Computed values

Crystal & Space group & System & Method & Calculated bandgap [eV] \\
\hline
LiCaAgAl & No. 216 & at 5 GPa & DFT-PBEsol & 0.00 \\